With B2GP-PLYP-D3(BJ)//ωB97X-D3(BJ), we obtain for the gas-phase dissociative ionization e⁻ + Nb(NtBu)Br → NbBr⁺ + NtBu + 2 e⁻ (remark: not checked against measurements) a thermochemical threshold energy at 0 K of 12.85 eV. With r²SCAN, we obtain for an O atom (bonded to 3 Ga; 2.71 Å from the defect) at interstitial H (charge -1; as H on metal; nearest metals Ga at 1.5 Å, Ga at 2.3 Å, Ga at 3.0 Å, Ga at 3.4 Å and Ga at 3.5 Å) in amorphous Ga$_{2}$O$_{3}$ (a-Ga$_{2}$O$_{3}$) (remark: not checked against measurements; a learned potential made the glass; usually not the lowest form at this charge; includes a lasting rearrangement of the glass; without the cell's charged background, about 0.2 eV higher per unit of positive charge; with the core hole its sign may differ) an initial-state O 1s binding-energy shift (relative to its element's mean in the defect-free film) of -0.18 eV and an initial-state O 1s binding-energy shift (relative to the same atom without the defect) of 0.04 eV. Calculations on indium-doped 4H-SiC (P6_3mc) containing 3.0×10²¹ cm⁻³ of substitutional In_C (6.25% of that sublattice) (neutral dopant in a periodic supercell, hexagonal site with 4 Si neighbors, undoped r2SCAN lattice parameters, 3m site symmetry, without SOC) with HSE06 on r2SCAN geometries (remark: not checked against measurements; another form is close in energy, and other methods may prefer it; the conduction band edge is ill-defined) yield a shift on doping of the lowest level into which the conduction band edge splits (majority spin) of -3.192 eV, a spectral weight of the lowest level into which the conduction band edge splits (majority spin) of 10 %, a shift on doping of the second-lowest level into which the conduction band edge splits (majority spin) of 0.010 eV, a spectral weight of the second-lowest level into which the conduction band edge splits (majority spin) of 14 %, a shift on doping of the third-lowest level into which the conduction band edge splits (majority spin) of 0.157 eV and a spectral weight of the third-lowest level into which the conduction band edge splits (majority spin) of 41 %. Calculations on the reactant complex of the gas-phase oxidative addition MoCp2 + SiH2Cl2 → MoH(SiHCl2)Cp2 (spin triplet) with ωB97M-V//ωB97X-D3(BJ) (remark: not checked against measurements) yield an enthalpy at 298 K relative to the separated reactants of -14.9 kJ/mol. Calculations on the reaction MoO2Cl* + H2 → MoHO2* + HCl on amorphous TiO$_{2}$ with 4.1 OH per square nanometre, following O-H* + MoO$_{2}$Cl$_{2}$ → O-MoO$_{2}$Cl* + HCl (1.46 nm² of surface per supercell) with r2SCAN+rVV10 (remark: one patch of a glass that a learned potential made; the precursor's own reaction is doubtful) yield a Bader charge of the reacting Mo atom at the transition state of 2.60 e and a Bader charge of the reacting Cl atom at the transition state of -0.55 e. Calculations on the O-centered Hf₂O dangling bond near the monolayer WSe$_{2}$–amorphous HfO$_{2}$ interface after H addition (1.5 Å into the a-HfO$_{2}$ from interface 1) with HISS (remark: one site in one model; a lower structure may be missing; not checked against measurements) yield a binding energy (positive if bound) relative to a free H atom (Fermi level at the VBM of monolayer WSe2) of 4.05 eV, a binding energy (positive if bound) relative to a free H atom (Fermi level at mid-gap of monolayer WSe2) of 3.14 eV and a binding energy (positive if bound) relative to a free H atom (Fermi level at the CBM of monolayer WSe2) of 2.24 eV. With GGA-PBEsol, we obtain for a single Rh adatom on the Rh_0.75Zr_0.25 surface alloy on Rh(111) (alloyed in the top layer only) (remark: the added element's arrangement is assumed) a distance to the nearest Rh atom (at its lowest site) of 2.49 Å, a height above the clean surface's outermost atom (at its lowest site) of 1.74 Å, a Bader charge (at its lowest site) of -0.21 e and a magnitude of its Hirshfeld spin moment (at its lowest site) of 0.00 μB. Calculations on an In atom (bonded to 4 O; 3.77 Å from the defect) at an O vacancy holding one H (charge +1; as H on metal; the missing O was bonded to 3 In; nearest metals In at 2.2 Å, In at 2.2 Å, In at 2.3 Å, In at 3.8 Å and In at 3.8 Å) in amorphous In$_{2}$O$_{3}$ (a-In$_{2}$O$_{3}$) with r²SCAN (remark: not checked against measurements; a learned potential made the glass; without the cell's charged background, about 0.2 eV higher per unit of positive charge; with the core hole its sign may differ) yield an initial-state In 1s binding-energy shift (relative to its element's mean in the defect-free film) of 0.34 eV and an initial-state In 1s binding-energy shift (relative to the same atom without the defect) of 0.00 eV. With r2SCAN+rVV10, we obtain for the reaction Ru(tmm)(CO)3 → C7H5O3Ru* + H* (by C-H scission; Ru(tmm)(CO)3 = tricarbonyl(trimethylenemethane)ruthenium) at a full inhibitor layer of acetic acid (bound by AcOH → C2H3O* + O* + ½ H2; 3.9 per nm²) on clean (110) surface of molybdenum (1.54 nm² of surface per supercell) (remark: not checked against measurements; an unconfirmed saddle; the inhibitors move aside, over an unknown barrier) a transition-state energy (relative to the separated reactants) of 0.10 eV, an activation barrier (from the adsorbed state) of 0.62 eV and a shift of the transition-state energy by the inhibitor (inhibited less uninhibited surface, each at its best site) of 5.29 eV. Calculations on a surface Zr atom (bonded to 6 O, and to I of the adsorbate; 1.3 Å below the adsorbate-free surface's top heavy atom; one of 3 alike) beside reacted SiH2I2 (split into H2ISi (on O and Zr) and I (on Zr)) on clean m-ZrO$_{2}$($\bar{1}$11) (adsorption density 0.75 nm⁻²) with r2SCAN+rVV10 (remark: other products may be lower) yield a shortest bond length Zr-O of 2.06 Å, a longest bond length Zr-O of 2.20 Å and a bond length Zr-I (to the adsorbate) of 3.02 Å. Calculations on Ni3Sn-type Rh$_{3}$Mo (DFT-r2SCAN optimised crystal structure) with LAK + Boltzmann transport with a constant mean free path (remark: the same calculation in r2SCAN missed its lab check) yield an ordinary weak-field Hall coefficient at 295 K (negative if electron-like) (field along a) of 0.369 ×10⁻¹⁰ m³/C, an ordinary weak-field Hall coefficient at 295 K (negative if electron-like) (field along c) of 2.09 ×10⁻¹⁰ m³/C and an ordinary weak-field Hall coefficient at 295 K (negative if electron-like) (averaged over directions) of 0.944 ×10⁻¹⁰ m³/C. Calculations on the bimolecular surface step Rh(CO)$_{2}$(ad) + Al(CH$_{3}$CH(CH$_{2}$)CH$_{3}$)3Cl(ad) → Rh(CH$_{3}$CH(CH$_{2}$)CH$_{3}$)(CO)$_{2}$(ad) + Al(CH$_{3}$CH(CH$_{2}$)CH$_{3}$)2Cl(ad) on the Al/Rh-terminated (110) facet of RhAl with harmonic transition-state theory on r2SCAN+rVV10//rev-vdW-DF2 (remark: the same calculation in rev-vdW-DF2 missed its lab check on barriers) yield a log10 of the forward rate constant in s⁻¹ (200 °C, per site at unit coverages) of 4.3, a log10 of the forward rate constant in s⁻¹ (300 °C, per site at unit coverages) of 5.7 and a log10 of the forward rate constant in s⁻¹ (400 °C, per site at unit coverages) of 6.7. With B2GP-PLYP-D3(BJ)//ωB97X-D3(BJ), we obtain for gaseous PdO2 (name: palladium dioxide) (remark: not checked against measurements; a ground state's spin is unsure; not a one-electron transition, so may not be a spectrum's first strong band) a vertical electron affinity of 3.03 eV. Calculations on the gas-phase dissociation InMe(AsH3) → InMe + AsH3 with r2SCAN-D4//ωB97X-D3(BJ) (remark: not checked against measurements) yield a bond dissociation energy at 0 K of 0.13 eV. Calculations on the fluorine-arsenic pair ($\mathrm{F_{N}}$–$\mathrm{As_{N}}$) in wurtzite gallium nitride (charge 0, atom: F with 3 Ga at 1.92 to 2.46 Å, part of the defect) with r2SCAN ΔSCF (remark: such values missed their lab check, which had only other elements) yield a core-level F 1s binding-energy shift (relative to F on N's site at charge +2) of -1.78 eV, an initial-state part of the F 1s shift (relative to F on N's site at charge +2) of -2.10 eV and a final-state (screening) part of the F 1s shift (relative to F on N's site at charge +2) of 0.32 eV. With rev-vdW-DF2, we obtain for CH$_{3}$CCHCCH$_{3}$ adsorbed on the O-precovered Al-terminated θ-CuAl$_{2}$(001) surface (10.9 O atoms/nm²) (slab area 1.46 × 10⁻¹⁴ cm² per cell) (remark: this method missed its lab check on clean surfaces; the surface itself rearranges; the layer has a lower arrangement that the search missed; may include a further rebuilding of the surface) a formation energy (against CH4(g) and H2(g)) of 4.97 eV and a change in adsorption energy from the clean surface (positive if weaker) of 0.72 eV. With ωB97M-V//ωB97X-D3(BJ), we obtain for the gas-phase dissociative ionization e⁻ + SiMe2(nBu) → SiMe2 + nBu⁺ (rearranged) + 2 e⁻ (remark: not checked against measurements) a thermochemical threshold energy at 0 K of 9.37 eV. With rev-vdW-DF2, we obtain for the reaction W(C2H5)Cl4* → W(C2H4)Cl4* + H* on W(110) a C-H distance in the transition state (breaking bond) of 1.51 Å, a magnitude of the transition state's imaginary frequency (rigid slab) of 1053 cm-1, a net Bader charge on the adsorbate in the transition state of -1.79 e and a zero-point correction to the forward barrier of -0.23 eV. Calculations on the aqueous-phase F⁻ attack that cleaves the Si–N bond of the SiN_x model cluster Si(NH$_{2}$)$_{2}$F-NHSiH$_{3}$ (no further explicit waters, etchant at 1 mol/L, associative path) with B3LYP-D4/C-PCM (remark: this method missed its lab check; with so few waters the separated reactants lie too high, so the etchant seems too reactive; ωB97M-V's Si-N barriers are far below those from measured etch rates) yield a Gibbs energy rise at 25 °C (between the two points that set ωB97M-V's barrier) of 128.2 kJ/mol. With CCSD(T)//ωB97X-D3(BJ), we obtain for gaseous SiFBr (name: bromofluorosilylene) a vertical ionization energy of 10.25 eV and an adiabatic ionization energy of 9.87 eV. With HSE, we obtain for one added water molecule (whole or as two hydroxyls) in amorphous In-Ga-Zn oxide (In:Ga:Zn = 3:1:2) (Fermi level at the conduction band minimum, against water vapour) (remark: a learned potential made the glass; not checked against measurements, and a related check on crystals missed; without dispersion) a standard deviation over sites beside voids of the formation energy (charge 0, as two hydroxyls) of 0.46 eV and a standard deviation over sites beside voids of the formation energy (charge 0, as a whole molecule) of 0.23 eV. With r2SCAN+rVV10, we obtain for the reaction Me* → CH2* + H* (ligand's decomposition on a metal; following CH4 → Me* + H) on bare Ir(111) (1.02 nm² cell) (remark: not checked against measurements) a reaction energy of -0.04 eV. With RPBE//r2SCAN+rVV10, we obtain for the reaction H(surface) + HF(g) → F(surface) + H2(g) on Si$_{0.5}$Ge$_{0.5}$(100)-(2×1), initially with one H on each dimer atom, in which 1.6 H per nm² have been swapped for F (periodic surface cell, 1.23 nm² in area) (remark: r2SCAN+rVV10 missed its lab check on metals; one random arrangement of the alloy) a mean reaction energy (from zero up to this coverage) of -0.86 eV and a mean reaction energy (from 0.8 per nm² up to this coverage) of -0.87 eV. Calculations on the aqueous conversion of [MnF2(H2O)4] (octahedral, sextet) to [MnF2(H2O)2] (tetrahedral, sextet) (stoichiometry completed with H₂O(l)) with LC-ωPBE-D3(BJ)/SMD//B3LYP-D4 with no outer waters (remark: not checked against measurements) yield a standard Gibbs energy change at 25 °C of -7.2 kJ/mol. Calculations on the gas-phase reaction e + CHF$_{2}$Br → CHF$_{2}$ + Br⁺ + 2e with B2GP-PLYP-D3(BJ)//ωB97X-D3(BJ) (remark: this method's mean absolute error is over its lab check's limit) yield a thermochemical threshold energy at 0 K of 14.51 eV. Calculations on interstitial F next to interstitial F in InGaZnO4 (P2/m) (Ga and Zn ordered in rows, charge -1, spin 1/2, about Cs symmetry, nucleus: Ga with 1 F at 1.89 Å and 5 O at 1.91 to 2.11 Å, 1.91 Å from the atom with the most spin, mean of 2 alike) with DD-PBE0 on HSE06 geometries (remark: this charge is never the stable one; the isotropic part lacks core polarization) yield an isotropic ⁶⁹Ga hyperfine coupling a of -70.1 MHz and an axial ⁶⁹Ga hyperfine coupling b (A∥ = a + 2b) of -0.29 MHz. With r2SCAN + one-dimensional multiphonon theory with HSE06 coupling, we obtain for a nitrogen dopant on an oxygen site in alpha-quartz silica (μ$_{tot}$(q = +1) = 2 μB, μ$_{tot}$(q = 0) = 1 μB) (remark: from an extrapolated curve; such values missed their lab check badly, and real capture can be far faster) a direct multiphonon capture cross-section at 300 K (hole capture at charge 0) of 3.9e-16 cm². Calculations on an adatom of Pd on free-standing monolayer PdS2 (pentagonal) with dielectric-dependent range-separated hybrid r2SCAN yield a most stable charge with Fermi level in mid gap of 0.00 e, a highest stable charge of 1 e and a lowest stable charge of -1 e. With r²SCAN, we obtain for interstitial C in β-Si3N4 (P63/m) (in its lowest form at each charge) (remark: not checked against measurements) a relaxation volume (charge -1, Fermi level at the valence band top) of 4.8 Å³ and a relaxation volume (charge -1, Fermi level at the conduction band bottom) of 2.5 Å³. Calculations on the aqueous conversion of [BiCl5(H2O)]²⁻ (octahedral, singlet) to [BiCl5]²⁻ (square pyramidal, singlet) (balanced by liquid water) with LC-ωPBE-D3(BJ)/SMD//B3LYP-D4 with no outer waters (remark: not checked against measurements) yield a standard Gibbs energy change at 25 °C of -7.0 kJ/mol. With CCSD(T)//ωB97X-D3(BJ), we obtain for the gas-phase dissociative ionization e⁻ + Bi(NMe2)2 → Bi(NMe2) + NMe2⁺ + 2 e⁻ (remark: not checked against measurements; a ground state's spin is unsure; the ion is taken intact, though it has a lower isomer) a thermochemical threshold energy at 0 K of 10.39 eV. Calculations on a single Ge-for-Si substitution 0.5 Å deep in the Si/Ti-terminated C54-TiSi$_{2}$(131) slab (axis convention a < b < c) with BEEF-vdW on rescaled rev-vdW-DF2 geometries (remark: the same calculation in rev-vdW-DF2 missed its lab check on pure metals; run without spin, though it may be magnetic) yield a substitution energy (Ge taken from solid Ge, Si returned to solid Si) of 0.08 eV and a segregation energy (from the like site 4.6 Å deep, negative if this site is favored) of -0.30 eV.